DFT results

DFT (LDA) run on Bi₃S₆Te (201̄) (P2₁/m) finished: work function Φ = 5.3 eV